DFT results

1. PtCoO2 (R-3m): DFT (PBEsol) lowest optical phonon at the zone centre (negative if imaginary) 161.1 cm⁻¹
2. Pt6FeIr (P-3m1): MACE-MPA-0 (machine-learned potential) lowest optical phonon at the zone centre (negative if imaginary) 40.65 cm⁻¹
3. NaSnF2Cl (P2_1/m): PET-MAD-S 1.6 (machine-learned potential) lowest optical phonon at the zone centre (negative if imaginary) 34.57 cm⁻¹
4. As2O2Te (I4/mmm): r2SCAN meta-GGA lowest optical phonon at the zone centre (negative if imaginary) -260.0 cm⁻¹